Simulation summary

Ge3Si3N8 (Pm) by WC => effective mass of electrons 0.42 m_0